DFT results

When ScAgO2 [P63/mmc] is calculated with hybrid DFT (HSE06), the calculated minimum direct band gap is 4.278 eV, the modulus of rigidity (Hill average) is 41.37 GPa, the Young's modulus (Voigt–Reuss–Hill average) is 112.4 GPa, the c11 is 215.9 GPa, the c12 is 66.34 GPa and the c13 is 78.28 GPa.